* BGaHgSe4 (I-4): r2SCAN+rVV10 energy relative to the most stable decomposition products 30 meV per atom
* LuRh2Zr (Fm-3m): linear response in PBEsol electron-phonon coupling constant λ 0.63
* SrGa2 (P6/mmm): r2SCAN, for the best-conducting or the mean polarisation first plasmon energy Ep (best-conducting or mean polarisation) 11.76 eV
* BaGe2HgSe6 (P1): DFT (r2SCAN) formation energy from the elements -0.76 eV per atom
* CaCd(SeCN)4 (P-1): hybrid DFT (HSE06) calculated band-gap energy 3.94 eV
* FHLi2 (R-3m): DFT (r2SCAN) B0 53 GPa
* CsTl7(TeO3)4 (P1): a fit to the RPA's screening (on r2SCAN's bands) inverse screening radius 1.24 Å⁻¹
* Si2SnY2 (P4/mbm): DFT (r2SCAN) mean atomic volume 22.3 A^3/atom
* MgOsGa2 (P42/mnm): DFT (PBE) mean atomic volume 18.6 A^3/atom
* Pb2PoTe (P4/mmm): r2SCAN+rVV10 (remark: without LO-TO splitting) highest-frequency Γ mode without LO–TO splitting 71 cm⁻¹
* Nb3C2Se2 (R-3m): optB86b-vdW calculated density 7.04 g/cc, N(EF) 0.27 per eV per atom
* O2Si (P4nc): r2SCAN+rVV10 formation energy from the elements -3.03 eV per atom [lab value: O2Si (c II, P3121): formation enthalpy = -910.7 kJ/mol (298.15 K, crystalline form stable below 848 K)]